DFT results

Within HSE, AlSbO4·H2O (P-1, No. 2) is found to have a calculated Eg of 4.0 eV.

Ti2ZnN (P63/mmc, No. 194) was studied in GGA-PBEsol, where its bulk modulus K equals 153 GPa.

Within r²SCAN, MgZnSi (P63/mmc, No. 194) is found to have a mass density of 3.66 g/cm3, an energy above the convex hull of competing phases of 123 meV/atom, a cohesive energy per atom of 2.63 eV atom⁻¹ and a density of states at the Fermi level of 0.12 per eV per atom.

Cu4MnSe4 (R-3m, No. 166) was studied in r²SCAN, where its modulus of elasticity in shear equals 10 GPa and its Young's modulus E equals 27 GPa.

Sr2Hf3O8 (C2/m, No. 12) was studied in HSE, where its calculated Eg^dir equals 6.15 eV, its mass density equals 7.05 g/cm3 and its energy above the convex hull of competing phases equals 46 meV/atom.

Within DFT-LDA, Ac3SnI3 (I4132, No. 214) (compare: elements) is found to have a LDA equilibrium volume of 39.97 A^3/atom and a LDA-calculated formation enthalpy ΔHf at 0 K of -1.175 eV atom⁻¹.

The (331) surface of HfTiRu2 (Fm-3m) was studied in r²SCAN, where its surface energy per unit area equals 2.8 J m⁻².

La3Ge2Si2 (C2/m, No. 12) was studied in r²SCAN, where its volume equals 25 A^3/atom.

the Cr2Rh5(201) surface (C2/c, No. 15) was studied in r²SCAN, where its surface energy per unit area equals 2.2 J m⁻².

the LiAgF3(021) surface (Cmmm, No. 65) was studied in r²SCAN, where its surface energy per unit area equals 0.4 J m⁻².

Within r2SCAN+rVV10, PCl2F (Pnma, No. 62) is found to have a modulus of elasticity in shear of 4 GPa and a Young's modulus E of 10 GPa.

Within G₀W₀@r2SCAN, with spin-orbit coupling where it matters, at 300 K, ordered Hg0.25Zn0.75Te (Pmn21, No. 31) (start: r²SCAN, carriers: electrons) is found to have a conduction-band density of states mass from G₀W₀ of 0.10 m_0.